First-principles data

compound; system; functional; remark; result
oxygen-assisted abstraction (CH3)3CNH2* + O* → CH3C(CH2)(CH3)NH2* + OH* on Ru(0001) precovered with 9.8 O per nm²; 1.02 nm² cell; optB88-vdW//rev-vdW-DF2; the same calculation in rev-vdW-DF2 missed its lab check on clean surfaces' barriers; "activation barrier from the separately adsorbed reactants 1.81 eV; energy of the transition state less that on the clean surface, both relative to the gas 0.91 eV"
aluminum-assisted abstraction MoOF4* + Al* → MoOF3* + AlF* on Mo(110) precovered with 14.3 Al per nm²; 1.12 nm² cell; RPBE//rev-vdW-DF2; "an adsorbed state may be short-lived; it may split as it lands; the saddle has no imaginary mode on a rigid slab"; activation barrier from the separately adsorbed reactants 0.61 eV